Simulation summary

Q: What does DFT (r2SCAN) give for Hf₃Cu₂Al₇ in R3̄m, #166?
A: The imaginary dielectric function ε2 (interband only) at 3 eV is 20 and the imaginary dielectric function ε2 (interband only) at 5 eV is 10.

Q: What does DFT (r2SCAN) give for Hf4Zr4In3 in Immm?
A: The imaginary dielectric function ε2 (interband only) at 0.5 eV is 54, the imaginary dielectric function ε2 (interband only) at 0.75 eV is 39, the imaginary dielectric function ε2 (interband only) at 1 eV is 35, the imaginary dielectric function ε2 (interband only) at 1.25 eV is 30, the imaginary dielectric function ε2 (interband only) at 1.5 eV is 26 and the imaginary dielectric function ε2 (interband only) at 2 eV is 21.